DFT results

PdPt8, (110) slab, ~12 Å slab cut parallel to {100} of the cubic parent structure, with Ru occupying the outermost Pt sites
functional: DFT (PBEsol)
average DOS within approximately ±0.2 eV of the Fermi level: 1.387 states/eV per atom

Cu3Sc3SeS5 (P31m, no. 157)
functional: MACE-MPA-0 (machine-learned potential)
formation energy from the elements: -1.3 eV atom⁻¹